First-principles data

With GGA-PBE, we obtain for InGa3Al2As6 in C2, monoclinic (+3.6% shear strain between [001] and [010]) a mean distance to the nearest neighbour of 2.493 Å, a shortest distance from Al to its first shell of neighbours of 2.477 Å and a longest distance from Al to its first shell of neighbours of 2.526 Å. Calculations on VSe in Cmcm (+1.5% shear strain between [010] and [001]) with GGA-PBEsol yield a mean distance to the nearest neighbour of 2.544 Å, a shortest distance from V to its first shell of neighbours of 2.538 Å and a longest distance from V to its first shell of neighbours of 2.579 Å. Calculations on ZrPtSi2 in Pmma, orthorhombic (on the lattice of TiPtSi2) with LDA yield a mean distance to the nearest neighbour of 2.566 Å and a mean distance from the Zr site to its 12 nearest neighbours of 2.707 Å. Calculations on ZnSiSb2 in P3m1, trigonal (+3.6% uniaxial strain along [0001], other dimensions held) with GGA-PBE yield a mean distance to the nearest neighbour of 2.639 Å, a shortest distance from Si to its first shell of neighbours of 2.618 Å and a longest distance from Si to its first shell of neighbours of 2.737 Å. With GGA-PBE, we obtain for MgZn3S4 in Pmm2, orthorhombic (+3% biaxial strain in the (001) plane, other dimensions held) a mean distance to the nearest neighbour of 2.416 Å, a shortest distance from Zn to its first shell of neighbours of 2.396 Å and a longest distance from Zn to its first shell of neighbours of 2.424 Å. With GGA-PBE, we obtain for LiMn2S4 in Fd-3m (-2.25% uniaxial strain along [110], other dimensions held) a mean distance to the nearest neighbour of 2.320 Å, a shortest distance from S to its first shell of neighbours of 2.314 Å and a longest distance from S to its first shell of neighbours of 2.341 Å. Calculations on Ta3NbNi8 in P3m1, trigonal (+1.5% shear strain between [0001] and [1-100]) with r²SCAN yield a mean distance to the nearest neighbour of 2.477 Å, a shortest distance from Ni to its first shell of neighbours of 2.349 Å and a longest distance from Ni to its first shell of neighbours of 2.408 Å. Calculations on LuAlTa2O8 in P2, monoclinic (on the lattice of LuScTa2O8) with GGA-PBE yield a mean distance to the nearest neighbour of 1.990 Å and a mean distance from the Al site to its 6 nearest neighbours of 2.043 Å. Calculations on TaNbC2 in C2/m, monoclinic (on the lattice of TaNbN2) with GGA-PBE yield a mean distance to the nearest neighbour of 2.200 Å and a mean distance from the C site to its 6 nearest neighbours of 2.216 Å. With GGA-PBE, we obtain for CdTiO3 in R-3, rhombohedral (on the lattice of MgTiO3) a mean distance to the nearest neighbour of 1.900 Å and a mean distance from the Cd site to its 6 nearest neighbours of 2.221 Å. Calculations on Al2Te3 in R3, rhombohedral (+4.5% shear strain between [1-100] and [0001]) with GGA-PBE yield a mean distance to the nearest neighbour of 2.600 Å, a shortest distance from Te to its first shell of neighbours of 2.536 Å and a longest distance from Te to its first shell of neighbours of 3.019 Å. Calculations on LiScZn4Ge4 in P4mm, tetragonal (on the lattice of LiLaZn4Ge4) with GGA-PBEsol yield a mean distance to the nearest neighbour of 2.592 Å and a mean distance from the Sc site to its 16 nearest neighbours of 3.281 Å. With GGA-PBE, we obtain for TiTaRuCu in F-43m, cubic (-2.4% biaxial strain in the (001) plane, other dimensions held) a mean distance to the nearest neighbour of 2.661 Å, a shortest distance from Cu to its first shell of neighbours of 2.661 Å and a longest distance from Cu to its first shell of neighbours of 2.661 Å. With GGA-PBE, we obtain for GeSi2N4 in Pm, monoclinic (-3% uniaxial strain along [001], other dimensions held) a mean distance to the nearest neighbour of 1.746 Å, a shortest distance from Si to its first shell of neighbours of 1.708 Å and a longest distance from Si to its first shell of neighbours of 1.777 Å. With GGA-PBEsol, we obtain for NbZrO4 in P-4m2, tetragonal (+2.4% biaxial strain in the (001) plane, other dimensions held) a mean distance to the nearest neighbour of 2.079 Å, a shortest distance from Zr to its first shell of neighbours of 2.094 Å and a longest distance from Zr to its first shell of neighbours of 2.094 Å. With GGA-PBEsol, we obtain for CuGa5Se8 in P-42m, tetragonal a mean distance to the nearest neighbour of 2.404 Å, a lattice constant a of 5.423 Å, a lattice constant c of 11.02 Å and a mean distance from the Ga site to its 4 nearest neighbours of 2.434 Å. Calculations on Li7Ge2 in Cmmm, orthorhombic (on the lattice of Li7Sn2) with GGA-PBE yield a mean distance to the nearest neighbour of 2.731 Å and a mean distance from the Ge site to its 14 nearest neighbours of 3.019 Å. With LDA, we obtain for BaCuSF in P4/nmm, tetragonal (on the lattice of BaCuSeF) a mean distance to the nearest neighbour of 2.506 Å and a mean distance from the S site to its 4 nearest neighbours of 2.410 Å. With GGA-PBEsol, we obtain for SnSi3C2Ge2 in Pmm2, orthorhombic (+2.4% biaxial strain in the (100) plane, other dimensions held) a mean distance to the nearest neighbour of 2.107 Å, a shortest distance from C to its first shell of neighbours of 1.934 Å and a longest distance from C to its first shell of neighbours of 2.054 Å. With PBE+D3(BJ), we obtain for SnPt2Se6 in P-3m1, trigonal (+3% uniaxial strain along [0001], other dimensions held) a mean distance to the nearest neighbour of 2.597 Å, a shortest distance from Pt to its first shell of neighbours of 2.529 Å and a longest distance from Pt to its first shell of neighbours of 2.539 Å. Calculations on a sheet of In5SbSe9 (on the lattice of Bi5SbSe9) with GGA-PBEsol yield a mean distance to the nearest neighbour of 2.670 Å, a height between the outermost atoms of 6.552 Å and a mean distance from the In site to its 6 nearest neighbours of 2.862 Å. Calculations on PtPd2 in I4/mmm, tetragonal (+2% uniaxial strain along [100], other dimensions held) with GGA-PBE yield a mean distance to the nearest neighbour of 2.788 Å, a shortest distance from Pt to its first shell of neighbours of 2.788 Å and a longest distance from Pt to its first shell of neighbours of 2.844 Å. With GGA-PBEsol, we obtain for a 2D form of BiCl3 (+1.2% biaxial strain in its plane) a mean distance to the nearest neighbour of 2.725 Å, a height between the outermost atoms of 3.094 Å, a shortest distance from Cl to its first shell of neighbours of 2.725 Å and a longest distance from Cl to its first shell of neighbours of 2.725 Å. Calculations on rutile (TiO2) (+2% uniaxial strain along [100], other dimensions held) with GGA-PBEsol yield a mean distance to the nearest neighbour of 1.949 Å, a shortest distance from O to its first shell of neighbours of 1.949 Å and a longest distance from O to its first shell of neighbours of 2.003 Å.